First-principles data

Crystal, System, Functional, Remark, Molecular adsorption energy (negative if bound) [eV]
0.50 ML O/W(110) in the (2×1) phase (3-fold hollow sites), "HfCl4 adsorbed, surface cell area 1.13 nm²", rev-vdW-DF2//r²SCAN+rVV10, not checked against measurements, -1.76